DFT results

MFM capacitor at V = 0 (film: Pca21 Hf0.5Zr0.5O2 (001), both electrodes: TaN (111) with Ta termination), 8 cation planes thick, ordered alloy, rock-salt TaN strained to fit the film, abrupt single-domain model, polarization counted from cubic fluorite, with 1/2 O removed and 1/2 F added for each outermost cation at its top interface, polarized toward the top interface, at the interface that the polarization points toward | r²SCAN+rVV10 (remark: not checked against measurements; an electrode reconstructed) | areal density of Zr(film)–Ta(electrode) contacts 13.9 per nm² | minimum d(Zr–Ta) across the interface (film Zr, electrode Ta) 2.90 angstrom | average Zr–Ta contact length (Zr in the film, Ta in the electrode) 3.26 angstrom | areal density of Hf(film)–Ta(electrode) contacts 15.1 per nm² | minimum d(Hf–Ta) across the interface (film Hf, electrode Ta) 2.98 angstrom | average Hf–Ta contact length (Hf in the film, Ta in the electrode) 3.37 angstrom